Computed values

At the DFT (LDA) level, a film, in (110) orientation, of CrIr₄ (~8 Å thick ({210} of the parent cubic lattice), outermost Ir replaced by Co) shows a density of states within about 0.2 eV of the Fermi energy of 1.470 states/eV per atom, an electron spin polarization in an energy window around EF of -5.63 % and a largest on-site spin moment of 1.326 Bohr magnetons.

At the vdW-DF3-opt2 level, the (110) surface of Pt4Ag in I4/m (13.3 Å film) (remark: doubtful: it includes the strain energy of another functional's geometry) shows a γ_surf of 2.49 J m⁻².

At the DFT-PBEsol level, Ru_Zr (q = 0) in ZrNbRu₂ in P4/mmm, tetragonal (32-atom supercell) shows a density of states within about 0.4 eV of the Fermi energy of 0.727 states/eV per atom.

At the DFT (r2SCAN) level, the (11-20) surface of Nb2CP in P63/mmc (4.9 Å film) shows a density of states within about 0.2 eV of the Fermi energy of 0.484 states/eV per atom.

At the DFT (LDA) level, a (010)-oriented surface of TlHfS₂F in P2₁/m, monoclinic (7.3-Å-thick slab) shows an electron affinity (EA) of 3.84 eV.

According to mBEEF, a (001)-oriented surface of Ti₆CN₂ in P4₂/mnm, tetragonal (18.2-Å-thick slab) (remark: doubtful: it includes the strain energy of another functional's geometry) has a γ_surf of 2.67 J m⁻².

According to rev-vdW-DF2, the (10-10) surface of V2GaC in P63/mmc (7.5 Å film) has a vacuum work function of 4.29 eV.

At the SevenNet-0 (machine-learned potential) level, Oᵢ (q = 0) in trigonal potassium germanium fluoride (27-atom supercell, elemental reference states) shows a ΔEf of 2.63 eV.